Calculated properties

Cu₂BaTe₂ (space group Pnma), V_Cu⁰ center, at the Cu-rich extreme by r2SCAN+rVV10 => formation enthalpy -0.33 eV
SnPt₂Ca₂ (101) (space group C2/c) by r2SCAN+rVV10 => surface energy σ 1.06 J m⁻²
spinel Ni2CoO4 (space group Fd-3m) by DFT-r2SCAN => elastic shear modulus 72 GPa, Young's modulus E 195 GPa
MgCr2Se4 (space group Fd-3m) by r2SCAN+rVV10 => maximum on-site magnetic moment 2.94 Bohr magnetons, volume magnetization μ0M 0.46 T, FM stabilisation energy against the most favourable competing order 14 meV per magnetic atom